Calculated properties

crystal & space group & method & remark & result \\
\hline
SrPbCdO2Br2 & Cm & PBEsol & - & G$_H$ 17.49 GPa; E$_{Hill}$ 45.86 GPa; VRH Poisson's ratio 0.311; polycrystalline longitudinal elastic wave velocity v$_l$ 3.177 km s⁻¹; polycrystalline transverse sound velocity 1.665 km s⁻¹ \\
Ni$_4$LuY$_3$Sb$_4$ & P$\bar{4}$3m & PET-OMat-S (machine-learned potential) & - & G$_H$ 60.39 GPa; E$_{Hill}$ 148.9 GPa; frequency of the highest optical mode at Γ in the computed cell 201.3 cm^-1; ΔE$_{mix}$ vs. F$\bar{4}$3m YNiSb and F$\bar{4}$3m LuNiSb 1.105 meV atom⁻¹; VRH Poisson's ratio 0.233; polycrystalline longitudinal elastic wave velocity v$_l$ 4.773 km s⁻¹ \\
ZrScBa$_2$O$_6$ & Fm$\bar{3}$m & SevenNet-l3i5 (machine-learned potential) & - & G$_H$ 64.41 GPa; E$_{Hill}$ 166.3 GPa; second-order elastic constant C$_{11}$ 235.6 GPa; second-order elastic constant C$_{12}$ 80.89 GPa; second-order elastic constant C$_{44}$ 56.98 GPa; VRH Poisson's ratio 0.291 \\
ordered In$_{0.625}$Al$_{0.375}$Sb & Cm & MACE-MPA-0 (machine-learned potential) & - & G$_H$ 19.32 GPa; E$_{Hill}$ 50.56 GPa; VRH Poisson's ratio 0.308; Vickers hardness (empirical model) 2.918 GPa; polycrystalline longitudinal elastic wave velocity v$_l$ 3.721 km s⁻¹; polycrystalline transverse sound velocity 1.959 km s⁻¹ \\
Ru$_7$Mo & Fmm2 & PET-MAD-S 1.6 (machine-learned potential) & - & G$_H$ 129.2 GPa; E$_{Hill}$ 330.4 GPa; VRH Poisson's ratio 0.279; polycrystalline longitudinal elastic wave velocity v$_l$ 5.895 km s⁻¹; polycrystalline transverse sound velocity 3.265 km s⁻¹; Debye temperature from elastic constants 451.9 K \\
ordered Sn$_{0.25}$Ge$_{0.5}$Si$_{0.25}$S$_2$ & P$\bar{4}$ & r²SCAN & - & G$_H$ 15.21 GPa; E$_{Hill}$ 37.36 GPa; second-order elastic constant C$_{11}$ 42.38 GPa; second-order elastic constant C$_{12}$ 0.06 GPa; second-order elastic constant C$_{13}$ 23.70 GPa \\
Al$_3$Ti$_3$Si$_2$C$_4$ & P$\bar{3}$m1 & PET-OMat-S (machine-learned potential) & - & G$_H$ 56.93 GPa; E$_{Hill}$ 151.6 GPa; second-order elastic constant C$_{11}$ 299.6 GPa; second-order elastic constant C$_{12}$ 86.82 GPa; second-order elastic constant C$_{13}$ 80.19 GPa; second-order elastic constant C$_{33}$ 261.7 GPa \\
wolframite-type NbScO$_4$ & P2/c & PBEsol & - & G$_H$ 65.39 GPa; E$_{Hill}$ 174.4 GPa; VRH Poisson's ratio 0.333; polycrystalline longitudinal elastic wave velocity v$_l$ 7.349 km s⁻¹; polycrystalline transverse sound velocity 3.674 km s⁻¹ \\
MnGa2Al6 & P-62m & PET-OMat-S (machine-learned potential) & - & G$_H$ 29.45 GPa; E$_{Hill}$ 79.20 GPa; second-order elastic constant C$_{11}$ 154.7 GPa; second-order elastic constant C$_{12}$ 71.42 GPa; second-order elastic constant C$_{13}$ 61.45 GPa; second-order elastic constant C$_{33}$ 94.93 GPa \\
Al$_3$N$_2$P & P3m1 & PET-OMAD-S (machine-learned potential) & - & G$_H$ 69.97 GPa; E$_{Hill}$ 179.1 GPa; second-order elastic constant C$_{11}$ 223.7 GPa; second-order elastic constant C$_{12}$ 85.79 GPa; second-order elastic constant C$_{13}$ 73.18 GPa; second-order elastic constant C$_{33}$ 317.1 GPa \\
AgY2 & P4/mmm & PET-MAD-S 1.6 (machine-learned potential) & - & G$_H$ 24.55 GPa; E$_{Hill}$ 63.41 GPa; second-order elastic constant C$_{11}$ 78.05 GPa; second-order elastic constant C$_{12}$ 35.80 GPa; second-order elastic constant C$_{13}$ 38.32 GPa; second-order elastic constant C$_{33}$ 75.36 GPa \\
Zr2Ta2Pt & I4/mmm & PET-OMAD-S (machine-learned potential) & - & G$_H$ 54.20 GPa; E$_{Hill}$ 145.5 GPa; second-order elastic constant C$_{11}$ 211.1 GPa; second-order elastic constant C$_{12}$ 127.8 GPa; second-order elastic constant C$_{13}$ 124.4 GPa; second-order elastic constant C$_{33}$ 206.8 GPa \\
Ag$_2$CaSiSeS$_3$ & P1 & MACE-MPA-0 (machine-learned potential) & doubtful: it relaxed to a cell whose proportions differ from the given one's by over 8% & G$_H$ 9.67 GPa; E$_{Hill}$ 26.62 GPa; frequency of the highest optical mode at Γ in the computed cell 476.1 cm^-1; ΔE$_{mix}$ vs. I222 CaAg$_2$SiSe$_4$ and I222 CaAg$_2$SiS$_4$ 5.198 meV atom⁻¹; VRH Poisson's ratio 0.377; polycrystalline longitudinal elastic wave velocity v$_l$ 3.371 km s⁻¹ \\
SnCdCu$_2$Se$_3$Te & Cm & PBEsol & - & G$_H$ 20.69 GPa; E$_{Hill}$ 55.60 GPa; VRH Poisson's ratio 0.343; polycrystalline longitudinal elastic wave velocity v$_l$ 3.825 km s⁻¹; polycrystalline transverse sound velocity 1.868 km s⁻¹; Debye temperature from elastic constants 212.8 K \\
V$_2$SrBa$_2$O$_8$ & R$\bar{3}$m & revPBE0 & - & G$_H$ 28.88 GPa; E$_{Hill}$ 76.27 GPa; second-order elastic constant C$_{11}$ 101.2 GPa; second-order elastic constant C$_{12}$ 48.49 GPa; second-order elastic constant C$_{13}$ 49.63 GPa; second-order elastic constant C$_{33}$ 148.4 GPa \\
Zn$_2$NiCo & P4/mmm & PET-OMat-S (machine-learned potential) & - & G$_H$ 62.47 GPa; E$_{Hill}$ 164.9 GPa; second-order elastic constant C$_{11}$ 272.9 GPa; second-order elastic constant C$_{12}$ 46.17 GPa; second-order elastic constant C$_{13}$ 140.0 GPa; second-order elastic constant C$_{33}$ 173.3 GPa \\
CuCo2Al3 & P4/mmm & PET-OMat-S (machine-learned potential) & - & G$_H$ 80.86 GPa; E$_{Hill}$ 205.4 GPa; second-order elastic constant C$_{11}$ 230.4 GPa; second-order elastic constant C$_{12}$ 103.8 GPa; second-order elastic constant C$_{13}$ 123.2 GPa; second-order elastic constant C$_{33}$ 184.6 GPa \\
TaMoCN & R3m & PET-OMAD-S (machine-learned potential) & - & G$_H$ 116.1 GPa; E$_{Hill}$ 307.1 GPa; second-order elastic constant C$_{11}$ 467.8 GPa; second-order elastic constant C$_{12}$ 229.4 GPa; second-order elastic constant C$_{13}$ 196.4 GPa; second-order elastic constant C$_{33}$ 422.6 GPa \\
InTlBr$_3$ & R3 & PET-OMAD-S (machine-learned potential) & - & G$_H$ 5.25 GPa; E$_{Hill}$ 14.35 GPa; second-order elastic constant C$_{11}$ 27.86 GPa; second-order elastic constant C$_{12}$ 17.75 GPa; second-order elastic constant C$_{13}$ 15.75 GPa; second-order elastic constant C$_{33}$ 16.99 GPa \\
ordered Ba$_{0.5}$Sr$_{0.5}$F & R$\bar{3}$m & SOGGA & - & G$_H$ 16.31 GPa; E$_{Hill}$ 42.75 GPa; second-order elastic constant C$_{11}$ 61.40 GPa; second-order elastic constant C$_{12}$ 28.11 GPa; second-order elastic constant C$_{13}$ 23.77 GPa; second-order elastic constant C$_{33}$ 64.61 GPa \\
YScPd2Ga2 & P-3m1 & PET-OMAD-S (machine-learned potential) & - & G$_H$ 33.78 GPa; E$_{Hill}$ 90.90 GPa; second-order elastic constant C$_{11}$ 190.3 GPa; second-order elastic constant C$_{12}$ 108.5 GPa; second-order elastic constant C$_{13}$ 63.12 GPa; second-order elastic constant C$_{33}$ 102.5 GPa \\
RuNbZrC & P$\bar{6}$m2 & PET-MAD-S 1.6 (machine-learned potential) & - & G$_H$ 72.91 GPa; E$_{Hill}$ 196.0 GPa; second-order elastic constant C$_{11}$ 352.4 GPa; second-order elastic constant C$_{12}$ 108.6 GPa; second-order elastic constant C$_{13}$ 146.7 GPa; second-order elastic constant C$_{33}$ 388.9 GPa \\
Cu$_3$Rh$_2$Mo$_3$ & P$\bar{4}$m2 & PET-OMat-S (machine-learned potential) & - & G$_H$ 59.37 GPa; E$_{Hill}$ 162.5 GPa; second-order elastic constant C$_{11}$ 232.9 GPa; second-order elastic constant C$_{12}$ 189.4 GPa; second-order elastic constant C$_{13}$ 188.7 GPa; second-order elastic constant C$_{33}$ 259.9 GPa \\
InZnScY & F$\bar{4}$3m & SevenNet-l3i5 (machine-learned potential) & - & G$_H$ 18.30 GPa; E$_{Hill}$ 50.07 GPa; second-order elastic constant C$_{11}$ 74.11 GPa; second-order elastic constant C$_{12}$ 57.56 GPa; second-order elastic constant C$_{44}$ 30.90 GPa; VRH Poisson's ratio 0.368 \\
Al$_4$NbZr & F$\bar{4}$3m & PET-MAD-S 1.6 (machine-learned potential) & - & G$_H$ 101.5 GPa; E$_{Hill}$ 239.9 GPa; second-order elastic constant C$_{11}$ 265.1 GPa; second-order elastic constant C$_{12}$ 56.46 GPa; second-order elastic constant C$_{44}$ 99.59 GPa; VRH Poisson's ratio 0.183 \\
ZnBeTe$_2$ & P3m1 & PET-OMAD-S+D3(BJ) (machine-learned potential) & - & G$_H$ 31.15 GPa; E$_{Hill}$ 79.20 GPa; second-order elastic constant C$_{11}$ 97.80 GPa; second-order elastic constant C$_{12}$ 37.94 GPa; second-order elastic constant C$_{13}$ 30.95 GPa; second-order elastic constant C$_{33}$ 125.3 GPa \\
ZrTaV$_2$Ge$_2$ & P4mm, No. 99 & PET-OMat-S (machine-learned potential) & - & G$_H$ 51.66 GPa; E$_{Hill}$ 140.3 GPa; second-order elastic constant C$_{11}$ 197.2 GPa; second-order elastic constant C$_{12}$ 191.6 GPa; second-order elastic constant C$_{13}$ 96.92 GPa; second-order elastic constant C$_{33}$ 317.4 GPa \\
Al2NP & P3m1 & PET-OMat-S (machine-learned potential) & - & G$_H$ 60.00 GPa; E$_{Hill}$ 152.9 GPa; second-order elastic constant C$_{11}$ 183.4 GPa; second-order elastic constant C$_{12}$ 62.19 GPa; second-order elastic constant C$_{13}$ 72.54 GPa; second-order elastic constant C$_{33}$ 246.2 GPa \\
ordered Al$_{0.5}$In$_{0.5}$O & I4mm & MACE-MPA-0 (machine-learned potential) & - & G$_H$ 41.84 GPa; E$_{Hill}$ 110.1 GPa; second-order elastic constant C$_{11}$ 147.8 GPa; second-order elastic constant C$_{12}$ 122.1 GPa; second-order elastic constant C$_{13}$ 50.04 GPa; second-order elastic constant C$_{33}$ 162.8 GPa \\
InBAl2Sb4 & I-4 & PET-OMat-S (machine-learned potential) & - & G$_H$ 29.20 GPa; E$_{Hill}$ 74.14 GPa; second-order elastic constant C$_{11}$ 81.19 GPa; second-order elastic constant C$_{12}$ 38.84 GPa; second-order elastic constant C$_{13}$ 40.53 GPa; second-order elastic constant C$_{33}$ 79.95 GPa \\
OsFrF$_6$ & R$\bar{3}$m & PBEsol & - & G$_H$ 5.14 GPa; E$_{Hill}$ 13.56 GPa; second-order elastic constant C$_{11}$ 23.06 GPa; second-order elastic constant C$_{12}$ 9.46 GPa; second-order elastic constant C$_{13}$ 5.43 GPa; second-order elastic constant C$_{33}$ 25.46 GPa \\
ordered Mg$_{0.2}$Zn$_{0.8}$Te & I$\bar{4}$ & MACE-MPA-0 (machine-learned potential) & - & G$_H$ 18.02 GPa; E$_{Hill}$ 47.49 GPa; second-order elastic constant C$_{11}$ 62.94 GPa; second-order elastic constant C$_{12}$ 31.10 GPa; second-order elastic constant C$_{13}$ 36.35 GPa; second-order elastic constant C$_{33}$ 57.91 GPa \\